With ωB97M-V//r2SCAN+rVV10, we obtain for bis(2,4-dimethylpentadienyl)ruthenium adsorbed on a full inhibitor layer of acetic acid (bound by AcOH + OH* → C2H3O2* + H2O; 3.4 per nm²) on non-crystalline SiO2 with 4.1 surface OH groups per square nanometer (1.45 nm² supercell) (remark: not checked against measurements; one patch of a glass that a learned potential made; the slab has a lower form) a molecular adsorption energy (negative if bound) of -0.87 eV.